Calculated properties

## TiTaAl6 (P4/mmm), Hf substituting for Ta, 1 in 4
LAK results
electronic density of states near the Fermi level (within about 0.4 eV): 0.300 states/eV per atom

## cubic Ta12Ga3Ge (Fm-3)
LDA results
electronic density of states near the Fermi level (within about 0.4 eV): 1.151 states/eV per atom